First-principles data

DFT (r2SCAN) gives CuAg2Zn3 in P4/mmm a current spin polarization (I_maj − I_min)/(I_maj + I_min) of 0.00 %, a ħω_p (minimum over directions) of 8.63 eV, a maximum plasma frequency over all directions of 9.07 eV, a product of bulk resistivity and electron mean free path of 8.7 10⁻¹⁶ Ω m², a resistivity–mean free path product along the most favorable axis of 8.2 10⁻¹⁶ Ω m² and a ρ0λ along the worst transport axis of 9.7 10⁻¹⁶ Ω m².
DFT (r2SCAN) predicts that Zn3Sn in Fm-3m has a current spin polarization (I_maj − I_min)/(I_maj + I_min) of 0.00 %, a ħω_p (minimum over directions) of 11.27 eV, a maximum plasma frequency over all directions of 11.27 eV, a product of bulk resistivity and electron mean free path of 6.2 10⁻¹⁶ Ω m², a resistivity–mean free path product along the most favorable axis of 6.2 10⁻¹⁶ Ω m² and a ρ0λ along the worst transport axis of 6.2 10⁻¹⁶ Ω m².